Calculated properties

1. interstitial H near the interface of SiO$_2$ on Si$_{0.75}$Ge$_{0.25}$(110) strained to Si, amorphous SiO$_2$ layer, 5.2 Å away from interface 2, bonded to 1 oxygen when the charge is +1 and to 1 silicon when it is -1: r2SCAN (remark: one site in one model; shallow levels aren't counted; its depth differs with its charge) stable charge across the gap of Si0.75Ge0.25 1 e
2. Mo at the Rh Σ11 (113) symmetric tilt GB with [1$\bar{1}$0] tilt axis (fcc), 1 solute atom per 0.84 nm²: PBEsol (remark: only its sign in r2SCAN was checked against measurements) Rice-Wang change in the work of separation per solute atom (negative if embrittling) (solute at its most stable site on either fracture surface) -0.06 eV
3. molybdenum in Im$\bar{3}$m, No. 229: r2SCAN (remark: not checked against measurements) bulk ballistic conductance per area at 300 K (along [111]) 1.20 ×10¹⁵ S/m²
4. Mo(OH)Cl$_4$ on tetragonal MoSi$_2$(112) with Si termination: r2SCAN+rVV10//rev-vdW-DF2 (remark: the same calculation in rev-vdW-DF2 missed its lab check) formation energy (against Mo(s), HCl(g), H2O(g) and H2(g)) -4.67 eV
5. polar orthorhombic (Pca21) Hf$_{0.5}$Zr$_{0.5}$O$_2$ with Al on 6.25% of the cation sites and W on 3.12% of the cation sites, cell and ions relaxed to zero stress, single Zr$_{15}$Hf$_{14}$Al$_2$WO$_{64}$ SQS cell, single-domain state, 1 along the long axis, 3 along P measured from the fluorite phase: PBEsol (remark: not checked against measurements) elastic constant C11 315 GPa, elastic constant C22 370 GPa, elastic constant C33 368 GPa, elastic constant C23 123 GPa, elastic constant C13 93 GPa, elastic constant C12 120 GPa
6. first saddle point along the reaction coordinate for Si–Ge cleavage by HF$_2$⁻ in water (SiGe modeled as a Si(GeH$_3$)$_3$-GeH$_3$ cluster), 3 further explicit waters, etchant at 1 mol/L, associative path; at this point: Si-F forms and 2 H transfers: ωB97M-V/SMD//B3LYP-D4 Si-Ge Wiberg bond order (bond to the leaving group) 0.96, intrinsic atomic orbital charge on the central Si 0.27 e, intrinsic atomic orbital charge on the leaving Ge 0.24 e, Si-F Wiberg bond order (forming bond) 0.20
7. gaseous CF3OO⁺, triplet, in loosely held pieces, cation of: trifluoromethylperoxyl radical: r2SCAN-D4//ωB97X-D3(BJ) (remark: the singlet is spin-contaminated, so the true gap is probably about twice this) electronic energy of the singlet relative to the triplet 0.45 eV
8. hcp Ru (11$\bar{2}$2)[1$\bar{1}$00] symmetric tilt grain boundary containing Ta, 1 solute atom per 0.95 nm²: r2SCAN (remark: only its sign was checked against measurements; the host has moments that may be an artifact) Rice-Wang change in the work of separation per solute atom (negative if embrittling) (solute left where the cleavage finds it) 0.20 eV, change in the work of separation per area (solute left where the cleavage finds it) 0.03 J/m²
9. α-cristobalite SiO2(101) with 4.9 single silanols per nm², 1.63 nm² cell: HSE06//r2SCAN+rVV10 highest occupied level of the slab's upper half (relative to vacuum) -9.19 eV, lowest unoccupied level of the slab's upper half (relative to vacuum) -1.40 eV
10. P-doped amorphous SiO2 (PSG) with eight Si atoms for every P atom (simulation cell Si$_{32}$P$_4$O$_{74}$), one H2 molecule, in the ring of 6 Si and 6 O forming one cell's limiting constriction, whose centre lies 2.15 Å from the nearest atom of the undistorted network, shortest contact 2.25 Å for H···O: PBE0-D3(BJ) on r2SCAN+rVV10 geometries (remark: not checked against measurements; the glass is a bond-switching model) barrier to permeation (highest point of the easiest path through the glass, relative to the free gas) 0.40 eV, barrier to diffusion (highest point of the easiest path through the glass, relative to the lowest site) 0.56 eV
11. a-SiO$_2$/a-InGaZnO$_4$ stack (model 2), O atom (bonded to 2 Ga at 1.86 to 1.96 Å and 1 Zn at 1.93 Å; 3.1 Å from the defect's centre; 3.4 Å into the amorphous InGaZnO4 from the interface) at an O vacancy with added 2 F (charge 0; 2.9 Å into the amorphous InGaZnO4 from the interface) in a stack: PBEsol ΔSCF on HSE06 geometries (remark: atoms' shifts narrowly missed their lab check; one small model of the interface; includes a wider rearrangement of the stack) core-level O 1s binding-energy shift (relative to the mean line inside the amorphous InGaZnO4 without the defect) 0.01 eV, initial-state part of the O 1s shift (relative to the mean line inside the amorphous InGaZnO4 without the defect) -0.14 eV, final-state (screening) part of the O 1s shift (relative to the mean line inside the amorphous InGaZnO4 without the defect) 0.15 eV
12. β-Si$_3$N$_4$(0001) slab terminated by 6.0 NH$_2$ and 6.0 NH per square nanometer of surface, Hf atom (bonded to 4 Cl, and to N of the surface) of intact adsorbed HfCl4, surface coverage 0.67 nm⁻²: HSE06 ΔSCF on r2SCAN+rVV10 geometries (remark: its lab check passed, but had no case like this; its calibration, in a metal, may not carry over; less sure, as electrons probably drifted into a level that the hole pulls down; less sure for a transition metal in a compound) core-level Hf 4f7/2 binding energy (from the vacuum level of the adsorbate-free surface, calibrated to one measured line) 21.69 eV